ωB97X-D3(BJ) gives gaseous SiCl3(hmds)⁻ (doublet, anion of: (bis(trimethylsilyl)amino)trichlorosilane) a Hirshfeld atomic charge of central Si of 0.24 e, a Hirshfeld q_min(Cl) of -0.31 e, a highest net charge on an individual chlorine atom from Hirshfeld population analysis of -0.17 e, a ligand charge (Hirshfeld), bis(trimethylsilyl)amide of -0.45 e, a Hirshfeld spin population of the central Si of 0.51 and a minimum Cl atomic spin population (Hirshfeld) of 0.05.